Calculated properties

HSE06 on r2SCAN geometries predicts that an O atom (bonded to 1 Ga and 2 Zn; to 1 Ga and 3 Zn without the defect; 3.74 Å from the defect) at interstitial H (charge -1; as a hydroxyl; nearest metals Zn at 2.4 Å, Ga at 2.5 Å, Ga at 2.6 Å, Zn at 2.7 Å and Ga at 3.0 Å) in amorphous Ga-Zn oxide (Ga:Zn = 1:1) (remark: such values missed their lab check; a learned potential made the glass; metals trap two of the electrons; includes a lasting rearrangement of the glass) has a NQCC C_Q for ¹⁷O of 4.71 MHz. LAK on r2SCAN geometries gives an O atom (bonded to 2 Ga; to 3 Ga without the defect; 1.91 Å from the defect) at interstitial H (charge +1; as a hydroxyl; nearest metals Ga at 2.4 Å, Ga at 2.5 Å, Ga at 2.5 Å, Ga at 2.6 Å and Ga at 3.0 Å) in Ga₂O₃ in the amorphous phase (remark: such values missed their lab check; a learned potential made the glass) a NQCC C_Q for ¹⁷O of -3.52 MHz. r2SCAN gives an O atom (bonded to 2 Ga and 1 Zn; to 2 Ga without the defect; 3.07 Å from the defect) at an O vacancy (charge +2; the missing O was bonded to 1 In and 2 Zn; nearest metals Zn at 2.0 Å, Zn at 2.4 Å, In at 2.7 Å, Ga at 3.1 Å and Ga at 3.5 Å) in amorphous indium gallium zinc oxide with an atomic ratio of In:Ga:Zn = 1:1:2 (remark: such values missed their lab check; a learned potential made the glass) a NQCC C_Q for ¹⁷O of 5.90 MHz and a η (EFG) of 0.37. HSE06 on r2SCAN geometries gives an O atom (neighbours In at 2.05 Å (which has 6 O), In at 2.19 Å (5 O), In at 2.21 Å (6 O); 3.93 Å from the defect) at an O vacancy holding one H (charge -1; as H on metal; the missing O was bonded to 1 In and 2 Ga; nearest metals Ga at 1.7 Å, Ga at 1.9 Å, In at 2.2 Å, In at 3.2 Å and Ga at 3.5 Å) in amorphous ternary oxide containing indium and gallium in a mole ratio of 1 to 2 (remark: such values missed their lab check; a learned potential made the glass; the structure isn't a minimum in HSE06; metals trap two of the electrons, and in HSE06 such forms are almost never as stable as charge +1) a NQCC C_Q for ¹⁷O of 6.31 MHz and a η (EFG) of 0.38. LAK on r2SCAN geometries gives an O atom (bonded to 2 Ga and 1 Zn; 3.46 Å from the defect) at an O vacancy with one H 3.4 Å away (charge +1; as H on metal; the missing O was bonded to 2 Ga and 1 Zn; the metals nearest to the vacant site are Ga at 1.7 Å, Ga at 2.0 Å, Zn at 2.1 Å, Ga at 3.3 Å and Zn at 3.4 Å) in amorphous ternary oxide containing gallium and zinc in a mole ratio of 2 to 1 (remark: such values missed their lab check; a learned potential made the glass) a NQCC C_Q for ¹⁷O of 5.16 MHz. r2SCAN predicts that an O atom (bonded to 2 Ga and 1 Zn; 3.82 Å from the defect) at an O vacancy holding two H (charge 0; as two H on metals; the missing O was bonded to 3 Ga; nearest metals Ga at 1.8 Å, Ga at 2.1 Å, Ga at 2.2 Å, Ga at 3.1 Å and Zn at 3.4 Å) in amorphous ternary oxide containing gallium and zinc in a mole ratio of 5 to 1 (remark: such values missed their lab check; a learned potential made the glass) has a NQCC C_Q for ¹⁷O of 5.75 MHz and a η (EFG) of 0.31. HSE06 on r2SCAN geometries gives an O atom (bonded to 1 In and 2 Zn; 3.82 Å from the defect) at an O vacancy holding two H (charge +2; as one H on metal and a hydroxyl; the missing O was bonded to 3 In and 1 Zn; nearest metals Zn at 1.8 Å, In at 2.2 Å, In at 2.3 Å, In at 2.8 Å and In at 3.0 Å) in amorphous ternary oxide containing indium and zinc in a mole ratio of 1 to 1 (remark: such values missed their lab check; a learned potential made the glass) a NQCC C_Q for ¹⁷O of 3.52 MHz. r2SCAN predicts that an O atom (bonded to 4 Zn at 1.87 to 2.07 Å) in amorphous ternary oxide containing gallium and zinc in a mole ratio of 1 to 5 (defect-free, quenched sample 4) (remark: such values missed their lab check; a learned potential made the glass) has a NQCC C_Q for ¹⁷O of -2.26 MHz and a η (EFG) of 0.72. r2SCAN predicts that an O atom (bonded to 1 In and 2 Ga; 3.04 Å from the defect) at an O vacancy holding one H (charge +1; as H on metal; the missing O was bonded to 2 In and 1 Ga; nearest metals Ga at 1.9 Å, In at 2.3 Å, In at 2.3 Å, Zn at 3.0 Å and In at 3.7 Å) in amorphous In-Ga-Zn oxide (In:Ga:Zn = 1:2:1) (remark: such values missed their lab check; a learned potential made the glass) has a NQCC C_Q for ¹⁷O of 5.77 MHz and a η (EFG) of 0.61. LAK on r2SCAN geometries gives an O atom (bonded to 2 In and 1 Ga; 3.50 Å from the defect) at interstitial H (charge +1; as a hydroxyl; nearest metals In at 2.5 Å, In at 2.5 Å, In at 2.7 Å, Zn at 3.0 Å and In at 3.3 Å) in amorphous indium gallium zinc oxide with an atomic ratio of In:Ga:Zn = 2:1:2 (remark: such values missed their lab check; a learned potential made the glass) a NQCC C_Q for ¹⁷O of 5.66 MHz. r2SCAN predicts that an O atom (bonded to 1 In, 1 Ga and 2 Zn; 3.31 Å from the defect) at an O vacancy holding two H (charge +2; as one H on metal and a hydroxyl; the missing O was bonded to 4 Zn; nearest metals Zn at 1.8 Å, Zn at 2.1 Å, Zn at 2.7 Å, Zn at 2.9 Å and Ga at 3.5 Å) in amorphous indium gallium zinc oxide with an atomic ratio of In:Ga:Zn = 1:3:6 (remark: such values missed their lab check; a learned potential made the glass) has a NQCC C_Q for ¹⁷O of -3.60 MHz and a η (EFG) of 0.57. HSE06 on r2SCAN geometries predicts that an O atom (bonded to 1 In and 3 Zn; 3.37 Å from the defect) at an O vacancy (charge 0; the missing O was bonded to 4 Zn; nearest metals Zn at 1.6 Å, Zn at 1.8 Å, Zn at 1.9 Å, Zn at 2.1 Å and Zn at 3.5 Å) in amorphous In-Zn oxide (In:Zn = 1:3) (remark: such values missed their lab check; a learned potential made the glass) has a NQCC C_Q for ¹⁷O of 2.04 MHz. r2SCAN predicts that an O atom (bonded to 2 In and 1 Ga at 1.86 to 2.17 Å) in amorphous ternary oxide containing indium and gallium in a mole ratio of 2 to 1 (defect-free, quenched sample 6) (remark: such values missed their lab check; a learned potential made the glass) has a NQCC C_Q for ¹⁷O of 4.58 MHz and a η (EFG) of 0.53. HSE06 on r2SCAN geometries gives an O atom (bonded to 2 In and 1 Ga at 1.86 to 2.06 Å) in amorphous In-Ga oxide (In:Ga = 1:1) (defect-free, quenched sample 7) (remark: such values missed their lab check; a learned potential made the glass) a NQCC C_Q for ¹⁷O of 5.66 MHz. LAK on r2SCAN geometries gives an O atom (bonded to 1 In, 1 Ga and 1 Zn; to 1 In, 1 Ga and 2 Zn without the defect; 3.56 Å from the defect) at interstitial H (charge +1; as a hydroxyl; nearest metals Zn at 2.3 Å, Zn at 2.4 Å, Zn at 2.5 Å, Ga at 2.6 Å and In at 2.9 Å) in amorphous InGaZnO₄ cooled from the melt at 3 K/ps (remark: such values missed their lab check; a learned potential made the glass; includes a lasting rearrangement of the glass) a NQCC C_Q for ¹⁷O of 4.20 MHz. LAK on r2SCAN geometries predicts that an O atom (bonded to 2 Ga and 2 Zn; 3.01 Å from the defect) at an O vacancy holding one H (charge +1; as H on metal; the missing O was bonded to 1 In, 1 Ga and 2 Zn; nearest metals Zn at 1.9 Å, Zn at 1.9 Å, In at 2.2 Å, Ga at 2.5 Å and Ga at 3.6 Å) in amorphous indium gallium zinc oxide with an atomic ratio of In:Ga:Zn = 1:4:1 (remark: such values missed their lab check; a learned potential made the glass) has a NQCC C_Q for ¹⁷O of -2.48 MHz.